First-principles data

Ba2 Hf3 O12 Sn2 Zr1 (Cm, no. 8) by PBE → enthalpy of mixing ΔH_mix from the Pmm2 end members BaSnZr2O6 and BaSnHf2O6 0.210 meV atom⁻¹